First-principles data

fcc Ir Σ9 (221)[1-10] symmetrical tilt grain boundary containing H, 1.13 solute atoms/nm² / r²SCAN (remark: this method missed its lab check) / impurity segregation energy at its preferred segregation site, relative to its preferred site in bulk iridium (negative if bound): -0.88 eV